Calculated properties

HSEsol gives a defect pair of the hydrogen interstitial and a calcium vacancy defect in CaF2 (calcium difluoride) (space group Fm-3m, cubic) (in its lowest form at each charge) (remark: the supercell may bias an open shell's anisotropy; not checked against measurements) a lower bound over defect orientations of the formation energy change per unit tensile biaxial strain in the (001) plane, defect charge 0 of -121 meV/%, a maximum dE_f/dε over defect orientations for biaxial tensile strain in the (001) plane, charge state 0 of 5 meV/%, a lowest slope of formation energy vs. tensile strain among defect orientations, uniaxial stress along [110], charge 0 of -34 meV/% and a strain sensitivity of the defect formation energy under [110] uniaxial tensile stress, signed maximum over orientations (q = 0) of 3 meV/%.
LAK with a full core hole on r²SCAN geometries predicts that an O atom (neighbours Ga at 1.81 Å (which has 4 O), Ga at 1.92 Å (5 O), In at 2.19 Å (6 O); 1.67 Å from the defect) at an O vacancy (charge +2; the missing O was bonded to 3 Ga; nearest metals Ga at 2.0 Å, Ga at 2.1 Å, Ga at 2.2 Å, Zn at 2.7 Å and Zn at 3.1 Å) in amorphous In-Ga-Zn-O (In:Ga:Zn = 1:2:1) (remark: such values missed their lab check; a learned potential made the glass) has a shift in the O K-edge absorption threshold with respect to the same atom without the defect of 0.51 eV and a centre-of-gravity shift of the O K-edge absorption spectrum with respect to the same atom in the defect-free cell of -0.25 eV.
RPBE//r²SCAN+rVV10 gives the reaction Zn* + 2 HCl(g) + pyridine(g) → Zn vacancy holding 2 H + ZnCl2(py)(g) (py = pyridine) at a top Zn atom (originally bonded to 3 O) on bare wz-ZnO(10-10) (1.34 nm² cell) (remark: not checked against measurements) a total reaction energy per atom removed of -2.33 eV.
transition-state theory on CCSD(T)//PBE0-D3(BJ) predicts that the gas-phase reaction TeH(OSiMe3) → Te + SiMe3(OH) (remark: not checked against measurements; the products need a change of spin) has a log10(k∞/s⁻¹) at 200 °C of -5.4, a log10(k∞/s⁻¹) at 300 °C of -2.2 and a log10(k∞/s⁻¹) at 400 °C of 0.1.